Calculated properties

r²SCAN+rVV10 predicts that a T-phase (P42/nmc) ZrO2 (110) film with 6 layers of metal ions and vacuum on both sides (planes indexed using lattice constants 3.6, 3.6, 5.2 Å, after adsorption of 2 H2O on each face of the 26 Å² cell) (remark: not checked against measurements) has an expansion (+) or contraction (−) of the 1–2 cation layer spacing relative to bulk (numbering starts at the outermost layer, both faces averaged) of 0.0 %, an expansion (+) or contraction (−) of the 2–3 cation layer spacing relative to bulk (numbering starts at the outermost layer, both faces averaged) of -0.2 % and an expansion (+) or contraction (−) of the 3–4 cation layer spacing relative to bulk (numbering starts at the outermost layer, both faces averaged) of 0.1 %.